Q: What does ωB97X-D3(BJ) give for the gas-phase ligand exchange NiCp(NO) + AlCl3 → NiCl(NO) + AlCpCl2?
A: The length of the new aluminum–carbon bond in the second reaction product is 2.19 angstrom, the second-product Mayer bond order for the newly created Al–C bond is 2.18 and the Hirshfeld (stockholder) charge on the second product's Al atom is 0.46 e.

Task: estimate the ωB97X-D3(BJ) result for the transition state of the gas-phase ligand exchange TiCpCl3 + Al(CH3)3 → Ti(CH3)Cl3 + Al(CH3)2Cp (singlet pathway, elementary step 1 of 2).
Answer: Al–C distance (bond formed in the reaction) 2.28 angstrom and Mayer bond index of the Al-C bond that the reaction creates 0.45